Simulation summary

GGA-PBE predicts that Fe3As (Pm-3m) has a magnetic moment of 1.94 μB/atom.
r2SCAN+U gives GaNiAcLaO6 (Cm) a magnetic moment of 0.10 μB/atom.